First-principles data

Calculations on neutral V_Cr (6-fold site) in Cr2F5 in C2/c (28-atom cell) with DFT-r2SCAN yield an average displacement of first-nearest-neighbor atoms away from the defect site of 0.276 Å and a largest displacement of a host atom of 0.922 Å. With DFT-PBE, we obtain for a neutral Al-on-Ga antisite in GaAlP2 in R3m (28-atom cell) an average displacement of first-nearest-neighbor atoms away from the defect site of -0.005 Å and a largest displacement of a host atom of 0.005 Å. With DFT-PBE, we obtain for a neutral Ge-on-Pb antisite in PbSi2Ge3 in P3m1 (24-atom cell) an average displacement of first-nearest-neighbor atoms away from the defect site of -0.183 Å and a largest displacement of a host atom of 0.230 Å. Calculations on neutral V_Zn (site 5 of 5) in ZnS in Cm (30-atom cell) with DFT-PBE yield an average displacement of first-nearest-neighbor atoms away from the defect site of -0.027 Å and a largest displacement of a host atom of 0.074 Å. Calculations on a neutral Ge vacancy in Si4Ge3C in P-43m (32-atom cell) with DFT-PBEsol yield an average displacement of first-nearest-neighbor atoms away from the defect site of -0.449 Å and a largest displacement of a host atom of 0.500 Å. With DFT-PBE, we obtain for neutral V_W (8-fold site) in NbW2Mo2 in I4mm (25-atom cell) an average displacement of first-nearest-neighbor atoms away from the defect site of -0.019 Å and a largest displacement of a host atom of 0.025 Å. Calculations on neutral V_Mg (site 2 of 4) in Mg7La in P4/mmm (under +2% of biaxial strain in the (001) plane, 64-atom cell) with DFT-PBEsol yield an average displacement of first-nearest-neighbor atoms away from the defect site of 0.002 Å and a largest displacement of a host atom of 0.037 Å. With DFT-PBEsol, we obtain for neutral V_Al in RuNiAl2 in P4/mmm (32-atom cell) an average displacement of first-nearest-neighbor atoms away from the defect site of -0.021 Å and a largest displacement of a host atom of 0.056 Å. With DFT-PBE, we obtain for a neutral Cu vacancy in Ir2PtCuAl4 in Pm (32-atom cell) an average displacement of first-nearest-neighbor atoms away from the defect site of -0.016 Å and a largest displacement of a host atom of 0.076 Å. With DFT-r2SCAN, we obtain for a neutral Ti vacancy in TaTiCN in P4/mmm (32-atom cell) an average displacement of first-nearest-neighbor atoms away from the defect site of 0.044 Å and a largest displacement of a host atom of 0.082 Å. With DFT-PBEsol, we obtain for neutral B_Ga in GaBP2 in P3m1 (36-atom cell) an average displacement of first-nearest-neighbor atoms away from the defect site of -0.246 Å and a largest displacement of a host atom of 0.267 Å. With PBE+D3(BJ), we obtain for neutral Te_Se (next to 3 As and 3 Sb) in AsSb3Se3Te3 in Cm (30-atom cell) an average displacement of first-nearest-neighbor atoms away from the defect site of 0.076 Å and a largest displacement of a host atom of 0.092 Å. With DFT-PBE, we obtain for neutral V_Sb in InSbNi2O6 in R3 (40-atom cell) (remark: not the ground state) an average displacement of first-nearest-neighbor atoms away from the defect site of 0.234 Å and a largest displacement of a host atom of 0.301 Å. Calculations on a neutral Co-on-Zr antisite in ZrCo2 in Fd-3m (24-atom cell) with DFT-PBEsol yield an average displacement of first-nearest-neighbor atoms away from the defect site of -0.061 Å and a largest displacement of a host atom of 0.224 Å. With DFT-PBEsol, we obtain for neutral Mo_Al in MoAl12 in Im-3 (26-atom cell) an average displacement of first-nearest-neighbor atoms away from the defect site of -0.036 Å and a largest displacement of a host atom of 0.116 Å. With DFT-PBEsol, we obtain for a neutral Hg vacancy (11-fold site) in Hg in P6/mmm (27-atom cell) an average displacement of first-nearest-neighbor atoms away from the defect site of -0.198 Å and a largest displacement of a host atom of 1.251 Å. Calculations on a neutral Fe vacancy in bcc Fe in Im-3m (32-atom cell) with DFT-PBEsol yield an average displacement of first-nearest-neighbor atoms away from the defect site of -0.063 Å and a largest displacement of a host atom of 0.063 Å. Calculations on a neutral Al vacancy (site 1 of 2) in Y2Al3N5 in R-3m (40-atom cell) with DFT-PBEsol yield an average displacement of first-nearest-neighbor atoms away from the defect site of 0.136 Å and a largest displacement of a host atom of 0.150 Å. Calculations on a neutral Pd vacancy (5-fold site) in SrPd2As2 in P4/nmm (30-atom cell) with DFT-PBE yield an average displacement of first-nearest-neighbor atoms away from the defect site of -0.041 Å and a largest displacement of a host atom of 0.104 Å. With rev-vdW-DF2, we obtain for neutral V_Ge in GeSb2Se4 in R3m (28-atom cell) an average displacement of first-nearest-neighbor atoms away from the defect site of -0.005 Å and a largest displacement of a host atom of 0.210 Å. Calculations on neutral V_N (next to 1 Al and 3 Ga) in GaAl2N3 in P3m1 (24-atom cell) with DFT-PBEsol yield an average displacement of first-nearest-neighbor atoms away from the defect site of -0.068 Å and a largest displacement of a host atom of 0.080 Å. Calculations on neutral V_O (site 2 of 4) in ZrO2 in C2/m (36-atom cell) with DFT-PBEsol yield an average displacement of first-nearest-neighbor atoms away from the defect site of 0.004 Å and a largest displacement of a host atom of 0.135 Å. Calculations on neutral V_As in BAlAsSb in Pmm2 (32-atom cell) with DFT-PBEsol yield an average displacement of first-nearest-neighbor atoms away from the defect site of -0.584 Å and a largest displacement of a host atom of 2.212 Å. Calculations on neutral V_As in cubic BAs (54-atom cell) with DFT-PBE yield an average displacement of first-nearest-neighbor atoms away from the defect site of 0.131 Å and a largest displacement of a host atom of 0.131 Å. With DFT-PBE, we obtain for neutral V_O (next to 1 Ge and 2 Si) in GeSiO4 in Cmmm (under +1.6% of biaxial strain in the (001) plane ({001} on the underlying tetragonal axes), 24-atom cell) an average displacement of first-nearest-neighbor atoms away from the defect site of -0.178 Å and a largest displacement of a host atom of 0.739 Å. Calculations on neutral Se_S (next to 3 Mg and 1 Zn) in MgZn2S2Se in P3m1 (24-atom cell) with DFT-PBE yield an average displacement of first-nearest-neighbor atoms away from the defect site of 0.082 Å and a largest displacement of a host atom of 0.087 Å. With DFT (LDA), we obtain for a neutral Rb-on-K antisite in RbKBrI in R3m (28-atom cell) an average displacement of first-nearest-neighbor atoms away from the defect site of 0.080 Å and a largest displacement of a host atom of 0.086 Å. With DFT-PBEsol, we obtain for a neutral As vacancy (site 1 of 3) in Al5PSbAs3 in P1 (30-atom cell) an average displacement of first-nearest-neighbor atoms away from the defect site of -0.324 Å and a largest displacement of a host atom of 0.752 Å. With DFT-PBEsol, we obtain for neutral Ta_Mo in TaMoN2 in P-6m2 (36-atom cell) an average displacement of first-nearest-neighbor atoms away from the defect site of -0.010 Å and a largest displacement of a host atom of 0.015 Å. Calculations on a neutral Al vacancy (site 1 of 2) in InAl2N3 in Cmc21 (24-atom cell) with DFT-r2SCAN yield an average displacement of first-nearest-neighbor atoms away from the defect site of 0.242 Å and a largest displacement of a host atom of 0.269 Å. With DFT-PBEsol, we obtain for neutral V_Cr in MoCrC2 in P6_3/mmc (32-atom cell) an average displacement of first-nearest-neighbor atoms away from the defect site of 0.099 Å and a largest displacement of a host atom of 0.104 Å. With DFT-PBE, we obtain for neutral Ti_Mn in MnNiTi2O6 in R3 (40-atom cell) (remark: doubtful) an average displacement of first-nearest-neighbor atoms away from the defect site of -0.116 Å and a largest displacement of a host atom of 0.163 Å.